With r²SCAN molecular dynamics, we obtain for the recoil ejection of H from the surface of amorphous SiO2 with 4.1 Si-CH3 per nm² (H knocked outward at 0° to the surface normal, no atom higher, 1 H-C bond to the substrate, 1.45 nm² supercell at 0 K) (remark: not checked against measurements; a learned potential made the glass) an estimated outward kinetic energy of the ejected H atom after a recoil of 5.086 eV of 0.05 eV, an estimated outward kinetic energy of the ejected H atom after a recoil of 5.366 eV of 0.27 eV and an estimated outward kinetic energy of the ejected H atom after a recoil of 7.03 eV of 1.97 eV.